DFT results

r²SCAN+D3(BJ) gives the (11-20) surface of AgIn3 (P-6m2) (9.7 Å film) (remark: doubtful) an electronic DOS in a window of about ±0.2 eV centered on the Fermi energy of 0.288 states/eV per atom.

r2SCAN predicts that the (010) surface of Mg2HfZr3N6 (C2/m) (4.8 Å film) has an electronic DOS in a window of about ±0.2 eV centered on the Fermi energy of 0.313 states/eV per atom.

HISS gives a sheet of Hf3TiS4Se4 a computed largest gap near EF of 1.541 eV and a computed HOMO-LUMO energy gap ΔEHL of 1.541 eV.

HSE06 gives a SnSiGe2(10-10) slab (P-3m1, No. 164) (14.3-Å-thick slab passivated with hydrogen) an electron affinity χ of 3.84 eV.